Simulation summary

matlockite-type BaFI (space group P4/nmm), (100) surface, 13.8 Å film by PBEsol => ionization potential 5.19 eV
FePd (11-20) (space group R-3m, No. 166), 5.4 Å film by PBEsol => density of states within about 0.2 eV of the Fermi level 0.885 states/eV per atom, spin polarisation near the Fermi level -67.45 %